With DFT-r2SCAN, we obtain for CrCo2Ga [P4/mmm] an a of 2.582 angstrom and a c-axis lattice parameter of 6.637 angstrom. With r2SCAN+SOC, we obtain for half-Heusler TiIrAs a computed lowest direct bandgap of 0.982 eV. With DFT-PBEsol, we obtain for the (10-11) facet of Fe3GaAl [R-3m] (12.5 Å film) a surface energy of 2.08 J/m². Calculations on Sr3Cr2O8 [R-3m] with DFT-PBEsol yield an average DOS within approximately ±0.4 eV of the Fermi level of 0.382 states/eV per atom and a spin polarisation near the Fermi level of 97.93 %. With PBEsol+SOC, we obtain for the (100) surface of GdScSi [I4/mmm] (4.2 Å film) a computed band-gap energy of 0.00 eV. Calculations on CaZnGe [P63/mmc] with SevenNet-0 (machine-learned potential) yield a cell volume per atom of 22.1 Å³/atom. With r2SCAN+rVV10, we obtain for a neutral selenium antisite on the sulfur site (SeS) (site 1 of 2) in Cd2Zn2S3Se [Amm2] (32-atom cell, from the pure elements) a formation energy of 0.34 eV. Experimentally, PdS2 (Pbca) has a formation enthalpy of -19.4 kcal/mol, or -0.28 eV/atom (298 K). Calculations on pyrite-type palladium disulfide with TPSS (remark: doubtful: it includes the strain energy of another functional's geometry) yield a formation energy from the elements of -0.13 eV/atom. Calculations on the (001) facet of LiInSi2O6 clinopyroxene (7.6 Å film) with DFT-PBEsol yield a conduction band minimum below the vacuum level of 4.52 eV. With LAK, we obtain for NbMoSn2S8 [Pmm2] an average DOS within approximately ±0.4 eV of the Fermi level of 0.329 states/eV per atom. With DFT-HSE06, we obtain for the (110) facet of Ba2FeBiO6 [Fm-3m] (5.8 Å film) (remark: not the ground state) a computed band-gap energy of 2.27 eV. Calculations on Hf3CoNi2Al3 [P-62m] with DFT-HSE06 yield a formation energy from the elements of -0.56 eV/atom.